Calculations on P on Al's site in alpha-Al2O3 (R-3c) (charge -1, spin 1/2, about C3 symmetry, nucleus: Al with 6 O at 1.85 to 1.99 Å, 4.62 Å from the atom with the most spin, mean of 3 alike) with PBEsol on HSE06 geometries yield an aluminum-27 nuclear quadrupole coupling eQV_zz/h of 2.34 MHz and a ∫(ρ↑ − ρ↓) dV over the atom's Voronoi cell of 0.001 electrons.